| Crystal | Space group | System | experimental value | Functional | Calculated band gap [eV] |
|---|---|---|---|---|---|
| GeV6W | Pm-3, No. 200 | - | - | hybrid DFT (HSE06) | 0.0 |
| Br4Cl4CsFr3 | Amm2, No. 38 | - | - | DSH | 5.5 |
| NbS3SeW | P3m1, No. 156 | - | - | PBEsol+DMFT | 0.0 |
| cubic cadmium(II) selenide | F-43m, No. 216 | -2.4% uniaxial strain along [111], other dimensions held | unstrained CdSe (sphalerite, F-43m): band gap 1.7 eV (300 K, direct) | DD-r²SCANH | 1.6 |